wurtzite GaN (space group No. 186), aluminum–lithium complex ($\mathrm{Al_{Ga}}$–$\mathrm{Li_{Ga}}$), charge -1, spin 1/2, about C1 symmetry, nucleus: Ga with 4 N at 1.93 to 1.96 Å, 1.94 Å from the atom with the most spin, the higher in isotropic coupling's size of 2 such; HSE06 (remark: the isotropic part lacks core polarization); Fermi contact term for ⁶⁹Ga -93.3 MHz; anisotropic part (A∥ − a$_{iso}$)/2 of the ⁶⁹Ga hyperfine interaction 0.37 MHz